Computed values

Task: estimate the r²SCAN result for Pt₂Al (Pmma) (+3% biaxial strain in the (001) plane).
Answer: average volume per atom 15.2 A^3/atom

Q: What does rVV10 give for In₄Sn₃PbTe₄ (Pm)?
A: The average volume per atom is 38.1 A^3/atom.

Task: estimate the N12 result for InGa₅P₂Sb₄ (P3m1).
Answer: average volume per atom 26.4 A^3/atom

Task: estimate the optB88-vdW result for SnZn₇S₇Se (P3m1).
Answer: average volume per atom 22.1 A^3/atom